DFT results

An O atom (bonded to 2 In and 2 Zn; 3.61 Å from the defect) at interstitial H (charge +1; as a hydroxyl; nearest metals Zn at 2.6 Å, In at 2.8 Å, Zn at 2.8 Å, In at 2.9 Å and Ga at 3.0 Å) in amorphous In-Ga-Zn oxide (In:Ga:Zn = 5:1:3) was studied in r²SCAN (remark: not checked against measurements; a learned potential made the glass; includes a lasting rearrangement of the glass; without the cell's charged background, about 0.2 eV higher per unit of positive charge; with the core hole its sign may differ), where its O 1s binding energy shift in the initial-state approximation, relative to the O mean in the pristine film equals 0.45 eV and its change in the atom's initial-state O 1s binding energy on introducing the defect equals 0.10 eV.
Within ωB97M-V with measured sublimation enthalpies and rev-vdW-DF2's formation energy of the solid, the reaction Co(EtCp)2(g) + 2 Al(CH3)2Cl(g) + 11/2 H2(g) → CoAl(s) + Al(CH3)Cl2(g) + 7 C2H4(g) + 2 CH3(g) + CH4(g) (remark: this method missed its lab check) is found to have a ΔH_rxn(298 K) of 3.42 eV.
the reaction SiHFBrI⁺(g) → SiHBrI⁺(g) + F(g) was studied in ωB97M-V//ωB97X-D3(BJ) (remark: not checked against measurements), where its ΔE of dissociation at 0 K equals 4.00 eV.
O* on Mo(110) with 8.9 pre-adsorbed Cl* per nm² (periodic surface cell of 1.12 square nanometres) was studied in rev-vdW-DF2 (remark: the layer rearranges into a higher form than its reference, and a lower one may exist), where its nearest-neighbour O_ads–Mo_surf distance equals 2.01 Å.
a free-standing (100) film of 8 cation layers cut from rutile (P42/mnm) TiO2 (bare) was studied in r2SCAN+rVV10 (remark: not checked against measurements; the k-mesh can miss a band edge), where its electron affinity (EA) based on the bulk conduction band edge, averaged over the top and bottom surfaces equals 5.50 eV.
Within B2GP-PLYP-D3(BJ)//ωB97X-D3(BJ), dissociative electron attachment to gas-phase BCl₂(OH) yielding Cl⁻ and BCl(OH) (remark: not checked against measurements) is found to have a 0 K thermochemical limit for the reaction of 1.55 eV.
the surface reaction RuOF₄(ads) + Al(ads) → RuOF₃(ads) + AlF(ads) on Ru(0001) was studied in harmonic transition-state theory on rev-vdW-DF2 (remark: this method missed its lab check on barriers; further bonds break past the saddle), where its log10 of the reverse reaction rate per site in s⁻¹ at unit coverages and 300 °C equals -6.1.
The reaction OH* + HCOOH → O2CH* + H2O on methylated amorphous SiO₂ as a model for SiOCH, with 2.8 Si–CH₃ nm⁻² and 1.4 OH nm⁻² (supercell area 1.45 nm², p_gas = 10 Pa) was studied in transition-state theory on ωB97M-V//r2SCAN+rVV10 (remark: not checked against measurements; one patch of a glass that a learned potential made; the slab may have a lower form), where its Arrhenius activation energy for product desorption into the gas phase at 250 °C equals 0.25 eV and its log10 of the first-order rate constant for desorption of the gaseous product in s⁻¹ at 250 °C equals 12.4.
Within r2SCAN+rVV10, the etch step (*Ge)(*GeH)(*Si)Si(OH) + H2O(g) + H2O(g) → (*Ge)(*GeH)Si(OH)2 + *SiH + H2O(g) (H2O breaking the Si-Si back bond, with a second H2O as the proton's relay) on (100) surface of Si₀.₅Ge₀.₅ in the 2×1 reconstruction with one H at each end of every dimer (central Si, starting bonds to O/Si/Ge/Ge = 1.66/2.36/2.41/2.47 Å, dissociation of the 2.36 Å bond, 1.22 nm² per cell) (remark: one random arrangement of the alloy) is found to have a Si-O distance at the transition state (a bond that the reaction forms) of 1.71 Å, a O-H distance at the transition state (a bond that the reaction forms) of 1.04 Å, a Si-H distance at the transition state (a bond that the reaction forms) of 1.92 Å, a O-H distance at the transition state (a bond that the reaction breaks, shorter of two) of 1.13 Å, a O-H distance at the transition state (a bond that the reaction breaks, longer of two) of 1.44 Å and a TS bond distance of the Si–Si bond cleaved in the reaction of 3.48 Å.
Within RPBE//rev-vdW-DF2, the reaction (EtCp)* → cyclo[C(CHCH3)CHCHCHCH]* + H* on Ni/Si-terminated NiSi(111) (remark: not checked against measurements) is found to have a ΔE_rxn (species adsorbed separately) of 0.12 eV.
Within HSE, a vacancy of N next to interstitial H in Si2N2O (Cmc21) (charge -1, spin 1/2, about C1 symmetry, nucleus: Si with 1 O at 1.68 Å, 2 N at 1.78 to 1.80 Å and 1 Si at 2.52 Å, 2.69 Å from the atom with the most spin) (remark: this charge is never the stable one; the isotropic part lacks core polarization) is found to have a smallest-magnitude principal value of the ²⁹Si hyperfine tensor of -52.1 MHz, a middle principal silicon-29 HFC value by magnitude of -59.4 MHz and a largest-magnitude principal value of the ²⁹Si hyperfine tensor of -109 MHz.
Within HSE, O interstitial in amorphous Ga-Zn-O (Ga:Zn = 1:1) (incorporated as peroxide when the defect charge is 0, one O forming bonds of 1.96 and 1.98 Å to Zn, the other of 1.91 Å to Ga and 2.17 Å to Zn) (remark: a learned potential made the glass; not checked against measurements, and a related check on crystals missed; a single hole may be bound too weakly; one site in one model) is found to have a (0/−1) defect level below the bottom of the conduction band of 1.04 eV, a (−1/−2) defect level below the bottom of the conduction band of 1.58 eV, a (0/−1) defect level above the top of the valence band of 2.13 eV and a (−1/−2) defect level above the top of the valence band of 1.59 eV.
An O atom (bonded to 3 Ga; 1.58 Å from the defect) at interstitial H (charge -1; as a hydroxyl; nearest metals Ga at 2.6 Å, Ga at 2.6 Å, Ga at 2.8 Å, Ga at 2.8 Å and Ga at 2.9 Å) in amorphous Ga₂O₃ was studied in r²SCAN (remark: not checked against measurements; a learned potential made the glass; metals trap two of the electrons, and in HSE06 such forms are almost never as stable as charge +1; without the cell's charged background, about 0.2 eV higher per unit of positive charge; with the core hole its sign may differ), where its O 1s binding energy shift in the initial-state approximation, relative to the O mean in the pristine film equals -0.07 eV and its change in the atom's initial-state O 1s binding energy on introducing the defect equals 0.28 eV.
Within RPBE//r2SCAN+rVV10, the reaction OctSH → C8H17S* + H* (by S-H scission, with the H going to the surface's N; OctSH = 1-octanethiol) on pristine (100) surface of TiN (1.78 nm² periodic slab model) (remark: r2SCAN+rVV10 missed its lab check on barriers) is found to have an activation energy Ea referenced to the adsorbed state of 0.35 eV and a transition-state energy relative to the separated reactants of 0.82 eV.
Within HSE06 on r2SCAN+rVV10 geometries, polar o-Hf₀.₅Zr₀.₅O₂ with 6.25% of the cations replaced by Al and 1.56% of the O sites left vacant as compensation (uniform switching with polar-spacer interchange, (111) film, ε_biax = 0%, one quasirandom Hf₁₅Zr₁₅Al₂O₆₃ cell) (remark: the band's highest image may be no saddle; another path to the same state is lower) is found to have a calculated electronic band gap (at the transition state) of 5.2 eV.
Within binary-encounter-Bethe (BEB) theory on Hartree-Fock orbitals with an ωB97M-V threshold, gaseous MoCl2Br (name: bromodichloromolybdenum) (remark: not checked against measurements; Hartree-Fock's electronic state may differ from DFT's) is found to have a maximum total electron-impact ionization cross section of 13.8 Å² and an electron energy at the peak of the ionisation cross section of 70 eV.
Within r²SCAN, one impact of a neutral 4 eV Xe atom on bare Pt(111) (incident at 45° from the normal, on a line that passes 1.61 Å from Pt at the top and 1.20 Å from Pt at the top, slab at 0 K, at the moment of the greatest force on the projectile) (remark: not checked against measurements; one trajectory, not a mean) is found to have a relative potential energy (reference: substrate at rest, projectile far from the surface) of 1.19 eV.
Within r²SCAN, an O atom (bonded to 3 Ga; 2.98 Å from the defect) at an O vacancy (charge 0; the missing O was bonded to 3 Ga; nearest metals Ga at 1.5 Å, Ga at 1.8 Å, Ga at 2.1 Å, Ga at 3.2 Å and Ga at 3.5 Å) in amorphous In-Ga oxide (In:Ga = 1:5) (remark: such values missed their lab check; a learned potential made the glass) is found to have a ¹⁷O quadrupolar coupling constant C_Q of 7.13 MHz and an asymmetry parameter η of the electric field gradient tensor of 0.28.
Within HISS, V_O near the a-Al₂O₃/a-InGaZnO₄ interface (with the Fermi level at the a-InGaZnO₄ VBM and O₂ molecules as reference state, 1.2 Å into a-Al₂O₃ from interface 1, bonds to 2 aluminum and 1 gallium) (remark: one site in one model; includes a wider rearrangement of the stack; not converged with the cell's size; a lower structure may be missing; not checked against measurements) is found to have a defect formation energy E_f for q = +2 of -2.35 eV.
Within r²SCAN, PdTe2 (P-3m1) (r2SCAN structure) (remark: without dispersion, so weakly bound layers or chains may lie too far apart) is found to have a product of bulk resistivity and electron mean free path for current along a, with constant mean free path of 13.4 ×10⁻¹⁶ Ω m², a ρλ along the c axis at constant λ of 15.5 ×10⁻¹⁶ Ω m² and a resistivity-mean free path product ρλ in the constant-λ approximation (from the orientationally averaged conductivity) of 14.0 ×10⁻¹⁶ Ω m².
*WHCl₅ → *WCl₅ + *H over W(110) was studied in harmonic transition-state theory on optB88-vdW//rev-vdW-DF2 (remark: the same calculation in rev-vdW-DF2 missed its lab check on barriers; a pose with a barely broken bond is lower; the saddle is mainly another motion than the bond's breaking), where its base-10 logarithm of the forward reaction rate constant in s⁻¹ at 200 °C equals 13.0, its base-10 logarithm of the forward reaction rate constant in s⁻¹ at 300 °C equals 13.0 and its base-10 logarithm of the forward reaction rate constant in s⁻¹ at 400 °C equals 13.0.
A Ga atom (bonded to 5 O; 3.09 Å from the defect) at interstitial H (charge -1; as H on metal; nearest metals Ga at 1.6 Å, In at 2.0 Å, Ga at 2.9 Å, Ga at 3.1 Å and Ga at 3.1 Å) in reduced-density amorphous InGaZnO₄ (ρ = 5.24 g cm⁻³) was studied in r²SCAN (remark: not checked against measurements; a learned potential made the glass; usually not the lowest form at this charge; without the cell's charged background, about 0.2 eV higher per unit of positive charge; with the core hole its sign may differ), where its Ga 1s binding energy shift in the initial-state approximation, relative to the Ga mean in the pristine film equals 0.28 eV and its change in the atom's initial-state Ga 1s binding energy on introducing the defect equals -0.18 eV.
Within r2SCAN+rVV10, polar o-ZrO₂ with 3.12% of the cations replaced by Mg and 1.56% of the O sites left vacant as compensation (uniform switching with polar-spacer interchange, (001) film, ε_biax = +1%, one quasirandom Zr₃₁MgO₆₃ cell) is found to have a VTS per cation of 34.39 Å³ and a calculated electronic band gap (at the transition state) of 4.4 eV.
The band of the bend of NH bonded to three Ga (12 modes per cell) on GaN(10-10), with one NH2 on each top Ga and one H on each top N (1.0 nm² cell) was studied in r2SCAN+rVV10 (remark: not checked against measurements), where its IIR per cell (E ⊥ surface) equals 1.3 km/mol.
Within r2SCAN+rVV10, the reaction Hf(hfac)3* + F* + Hhfac(g) → Hf(hfac)4* + HF(g) at a top Hf atom (originally bonded to already come out onto the surface, 6.3 Å from its site, and has 6 F) on fluorinated monoclinic HfO2(-111), with 18.3 F per nm² (in a rebuilt form of the surface, 1.31 nm² cell) (remark: not checked against measurements; crowded by its periodic images; the surface has many rebuilt forms, and lower ones may exist; the surface is metastable, as it has a lower form) is found to have a reaction energy of the ligand's uptake of 0.17 eV.
C54 TiSi2(100) with a flat, clean surface (primitive surface cell, with a the shortest axis and c the longest) was studied in LAK + Boltzmann transport (remark: the same calculation in r2SCAN missed its lab check on pure metals), where its drift-momentum loss fraction 1 − p on electron scattering (specular = 0) equals 0.419, its surface-scattering contribution to the resistivity–thickness product per surface, thick-film limit, averaged over current directions equals 10.90 μΩ cm nm, its thickness-normalized surface resistivity contribution, Δρ·t per surface, thick film, [010] current direction equals 10.06 μΩ cm nm, its thickness-normalized surface resistivity contribution, Δρ·t per surface, thick film, [001] current direction equals 11.74 μΩ cm nm, its diffuse fraction (1 − p) for the unrelaxed atomic positions, 0 for mirror-like reflection equals 0.397 and its Δρ·d per surface, thick-film limit, p = 0 equals 26.01 μΩ cm nm.
the antipolar Pbca phase of Hf₀.₅Zr₀.₅O₂ with Gd substituted on 6.25% of the cation sites and 1.56% of the O sites vacant for charge compensation (film constrained in plane to the (001) net of the polar phase, biaxially strained by +1%, own lowest-energy orientation, alloy modeled by one Hf₁₅Zr₁₅Gd₂O₆₃ SQS) was studied in HSE06 on r2SCAN+rVV10 geometries (remark: not checked against measurements), where its total energy relative to the ferroelectric orthorhombic (Pca2_1) film equals -6.6 meV per formula unit.
adsorbed H₂O on Si-terminated NiSi₂(111) was studied in detailed balance with unit sticking on r2SCAN+rVV10//rev-vdW-DF2 (remark: the same calculation in rev-vdW-DF2 missed its lab check on binding energies), where its log10(k_des/s⁻¹) at 200 °C equals 11.8, its log10(k_des/s⁻¹) at 300 °C equals 12.2 and its log10(k_des/s⁻¹) at 400 °C equals 12.5.
Within HSE, O-vacancy defect in a-In-Ga-Zn-O of metal composition In:Ga:Zn = 1:4:1 (atomic) (average of 8 O sites with 3 nearest-neighbor Ga) (remark: a learned potential made the glass; not checked against measurements; the RPA puts such levels lower in energy; some of its traps are shallow in r2SCAN, and may ionise in a larger cell) is found to have an energy separation EC − ET for the +2/0 transition, each charge state having made any downhill hop of 0.07 eV and a +2/0 transition level below the conduction band, with both charges kept at one site of 0.39 eV.
Within GGA-PBEsol, the Σ5 (430)/(100)[001] asymmetric tilt grain boundary in bcc Ta (remark: the same calculation in r2SCAN missed its lab check) is found to have a grain boundary energy per unit area of 1.605 J/m2.
Within GGA-PBEsol, polar orthorhombic (Pca21) ZrO2 (stress-free, uniform polarization reversal through the tetragonal structure) is found to have a spontaneous polarization Ps (half the switched charge along c) of 54.5 μC/cm2.
Within HSE06-D3(BJ)//r2SCAN+rVV10, the reaction N-H* + ZrCp(NMe2)3 → N-Zr(NMe2)3* + CpH (ZrCp(NMe2)3 = (cyclopentadienyl)tris(dimethylamido)zirconium) on a-Si₃N₄ with 4.3 NH₂/nm² and 4.3 NH/nm² (1.16 nm² periodic slab model) (remark: r2SCAN+rVV10 missed its lab check on barriers; its edge-sharing tetrahedra may be unusually reactive; one patch of a glass that a learned potential made; the slab has a lower form) is found to have an activation energy Ea referenced to the adsorbed state of 1.55 eV and a transition-state energy relative to the separated reactants of 0.33 eV.